At the r2SCAN meta-GGA level, Ca2TiTcO6 in P2_1/c, No. 14 shows a bulk modulus of 191 GPa. At the r2SCAN+U+rVV10 level, FeSbO3 in R3m, No. 160 shows a bulk modulus of 102 GPa. At the r2SCAN meta-GGA level, ZrTi2NbVN5 in R3m, No. 160 (no spin) shows a bulk modulus of 292 GPa. At the r2SCAN+U level, WSiO4 in I41/a shows a bulk modulus of 298 GPa. At the DFT-LDA level, Ti5Fe3Rh5Sn5 in I-4m2, No. 119 shows a bulk modulus of 181 GPa. According to r2SCAN meta-GGA, D03 Ta3W has a bulk modulus of 229 GPa. At the r2SCAN meta-GGA level, Mg14AlCr3O6(CO3)14 in R3, No. 146 shows a bulk modulus of 120 GPa. At the r2SCAN meta-GGA level, Mn3AlC in Pm-3m, No. 221 shows a bulk modulus of 117 GPa.